With MACE-MPA-0 (machine-learned potential), we obtain for Cd substituting for Ga in BaCuGaP2 (space group I-4m2) (1 in 5) a substitution energy of 0.21 eV. Calculations on copper replacing cadmium (CuCd) in Hg₂CdS₃ (space group No. 156) (1 of 4 replaced) with SevenNet-l3i5 (machine-learned potential) yield a substitution energy of 1.07 eV. With PET-MAD-S 1.6 (machine-learned potential), we obtain for silicon replacing aluminum (SiAl) in C15 Al₂Ca (space group No. 227) (1 of 16 replaced) a substitution energy of 0.07 eV. With SevenNet-0 (machine-learned potential), we obtain for hafnium replacing bismuth (HfBi) in Bi₂O₂Se (space group No. 139) (1 of 10 replaced) a substitution energy of -4.32 eV. Calculations on B substituting for C (site 1 of 2) in HfZr4C2N3 (space group Cm) (1 in 6) with PET-MAD-S 1.6 (machine-learned potential) yield a substitution energy of 1.25 eV. With DFT-PBEsol, we obtain for boron replacing germanium (BGe) (4-fold site) in ordered Ge₂.₅Si₀.₅N₄ (space group No. 166) (1 of 10 replaced) a substitution energy of 1.95 eV. Calculations on phosphorus replacing silicon (PSi) in ordered Ge₀.₈Si₀.₂ (space group No. 119) (1 of 6 replaced) with MACE-MPA-0 (machine-learned potential) yield a substitution energy of 0.00 eV. Calculations on Ge substituting for In (5-fold site) in In2O3 (space group R3m) (1 in 14) with r²SCAN+rVV10 (remark: doubtful) yield a substitution energy of -0.36 eV. Calculations on Pb substituting for Ga in zinc-blende GaN (space group F-43m) (1 in 27) with AM05 (remark: doubtful: it includes the strain energy of another functional's geometry) yield a substitution energy of 4.47 eV. Calculations on sulfur replacing arsenic (SAs) (site 2 of 5) in GaIn₅PAs₅ (space group No. 156) (1 of 15 replaced) with DFT (LDA) yield a substitution energy of -0.48 eV. With MACE-MPA-0 (machine-learned potential), we obtain for carbon replacing nitrogen (CN) (site 1 of 5) in AlSc₃YN₅ (space group No. 160) (1 of 15 replaced) a substitution energy of 3.65 eV. With PET-OMAD-S (machine-learned potential), we obtain for copper replacing mercury (CuHg) (next to 1 Se and 3 Te) in ordered HgSe₀.₅Te₀.₅ (space group No. 160) (1 of 14 replaced) a substitution energy of 0.28 eV.